DFT results

Crystal & Symmetry & Case & Method & Result \\
\hline
L12 Fe$_{3}$Pt & Pm$\bar{3}$m, no. 221 & (111) face, film thickness 6.5 Å & DFT (PBEsol) & DOS within ~0.2 eV of E$_{F}$ 1.268 states/eV per atom; DOS spin polarization near E$_{F}$ -79.75 %; largest atomic spin magnetic moment 2.956 μB \\
ordered Cd$_{0.4}$Hg$_{0.2}$Zn$_{0.4}$S & Cm, no. 8 & Te-for-S substitution (site 2 of 5), substitution level 1/15 & PET-OMat-S (machine-learned potential) & substitution energy 0.47 eV \\
β-BiI & C2/m & Si substituting for Bi (3-fold site), 1 in 12 & MACE-MPA-0+D3(BJ) (machine-learned potential) & substitution energy 1.34 eV \\
K2PtCl6-type rubidium hexachlorotitanate(IV) & - & Ga-for-Ti substitution, substitution level 1/4 & PET-OMat-S (machine-learned potential) & substitution energy 3.76 eV \\